HBr adsorbed on hydroxylated wurtzite ZnO(0001), with 5.6 bridging OH per nm² (coverage 0.92 per nm², intact) was studied in r2SCAN+rVV10 (remark: the slab has an unscreened polarization field; at best metastable, as a reacted form is lower in r2SCAN+rVV10; a bond of the surface opens), where its shortest non-bonded adsorbate Br to surface Zn distance equals 3.38 Å and its largest Br-H bond length change, adsorbed minus free molecule equals 0.014 Å.